Computed values

r2SCAN + spin-orbit coupling run on BaPdAs2 (Cmcm), r2SCAN structure, axes c < a < b finished: ballistic-limit conductance per cross-sectional area, current crossing the (111) plane = 0.375 ×10¹⁵ S/m²